Computed values

| Crystal | Symmetry | Functional | Result |
|---|---|---|---|
| La₁₂ScSn₃ | P4/mmm | r²SCAN | number of electrons in occupied 5d states per La atom 2.3; occupied La 5d band center relative to the Fermi level -1.14 eV; number of electrons in occupied 4f states per La atom 0.1; occupied La 4f band center relative to the Fermi level -0.81 eV; number of electrons in occupied 3d states per Sc atom 1.5; occupied Sc 3d band center relative to the Fermi level -0.67 eV |
| SrPtGaGe₂ | I4̄m2 | r²SCAN | reflectivity for light of wavelength 450 nm 53 %; reflectivity for light of wavelength 550 nm 54 %; reflectivity for light of wavelength 633 nm 56 %; reflectivity for light of wavelength 650 nm 56 % |